Computed values

We ran DFT (PBEsol) on tetragonal Pd2CrV5 (space group P-4m2, No. 115) and found that its magnetic moment is 0.1 μB per atom.

When Fe5PtPdNi3 (space group Amm2) is calculated with SOGGA, the magnetic moment is 1.6 μB per atom.

We ran r2SCAN+rVV10 on trigonal VCrRbCl6 (space group P312, No. 149) and found that its magnetic moment is 0.7 μB per atom.

When the (11-20) surface of MoRhCo2 (space group P3m1) (5.3 Å film) is calculated with DFT-LDA, the magnetic moment is 0.8 μB per atom.

When an isolated sheet of rhombohedral UNa2I6 (space group R-3, No. 148) (2-layer stack) is calculated with r2SCAN+D3(BJ), the magnetic moment is 0.2 μB per atom.

When cubic Co6BSn2 (space group Fm-3m, No. 225) is calculated with r2SCAN meta-GGA, the magnetic moment is 0.4 μB per atom.

When rhombohedral Pt6Co7 (space group R-3m, No. 166) is calculated with r2SCAN meta-GGA, the magnetic moment is 1.2 μB per atom.

When a (001) surface slab of GaNiO3 (approximately 9 Å in thickness, {0001}-oriented in the parent hexagonal frame, aluminum in place of the outermost gallium) is calculated with HSE06 hybrid DFT, the magnetic moment is 0.2 μB per atom.

When hexagonal CoWGe(10-10) surface (space group P-62m, No. 189) (5.2 Å slab) is calculated with r2SCAN meta-GGA, the magnetic moment is 0.6 μB per atom.

When orthorhombic FeLiO3(100) surface (space group Pnna, No. 52) (9.5 Å slab) is calculated with r2SCAN+rVV10 (remark: not the ground state), the magnetic moment is 0.6 μB per atom.

We ran HSE06 hybrid DFT on hexagonal Zn6TiSc2(10-10) surface (space group P6/mmm, No. 191) (12.8 Å slab) and found that its magnetic moment is 0.3 μB per atom.

When tetragonal Co2RhFe3(110) surface (space group P4/mmm, No. 123) (4.0 Å slab) is calculated with DFT (PBEsol), the magnetic moment is 2.2 μB per atom.

When tetragonal BiPu2Sb (space group P4/mmm, No. 123) is calculated with HSEsol, the magnetic moment is 2.5 μB per atom.

When orthorhombic Ga3ZnPd2Ir4Fe2Ti4 (space group Fmm2, No. 42) is calculated with v2-sregTM, the magnetic moment is 0.1 μB per atom.

We ran HSE06 hybrid DFT on tetragonal Al3Mn4Ta(110) surface (space group P4/mmm, No. 123) (4.2 Å slab) and found that its magnetic moment is 1.7 μB per atom.

When orthorhombic SnPtCoU2 (space group Pmc21, No. 26) is calculated with MS0 (remark: doubtful), the magnetic moment is 0.5 μB per atom.